Simulation summary

formula	symmetry	theory	remark	highest zone-center phonon [cm-1]
Mo2 S8 W1 Zr1	Pmm2	GFN1-xTB (tight binding)	doubtful: it relaxed to a cell whose proportions differ from the given one's by over 8%; without LO-TO splitting	402